DFT results

PBEsol on r2SCAN geometries gives slip by 1/3[-12-10] on (10-10) in zirconium (Zr) (#194) (3% out-of-plane tensile strain, with work against the resulting constant stress counted in the energy) (remark: not checked against measurements) a γ_usf with in-plane atomic positions held fixed and relaxation along the plane normal of 135 mJ/m².

r2SCAN gives slip by 1/2[1-10] on (111) in zinc monoselenide (ZnSe) (#216) (shuffle set, 2% biaxial tensile strain in the slip plane) (remark: not checked against measurements) a γ_usf with in-plane atomic positions held fixed and relaxation along the plane normal of 898 mJ/m², a normalised shear displacement at the peak of the γ-line, out-of-plane relaxation only of 0.5 and an ideal shear strength (atoms relaxed only normal to the slip plane) of 7.41 GPa.